Computed values

LAK + Boltzmann transport with a constant mean free path predicts that LuNi2Al3 (No. 191) (cell and coordinates from the r²SCAN meta-GGA) (remark: the same calculation in r2SCAN missed its lab check; the mean Hall coefficient's sign depends on the scattering that is assumed) has an ordinary weak-field Hall coefficient at 295 K (negative if electron-like) (field along a) of 0.466 ×10⁻¹⁰ m³/C, an ordinary weak-field Hall coefficient at 295 K (negative if electron-like) (field along c) of -11.6 ×10⁻¹⁰ m³/C and an ordinary weak-field Hall coefficient at 295 K (negative if electron-like) (averaged over directions) of -3.57 ×10⁻¹⁰ m³/C.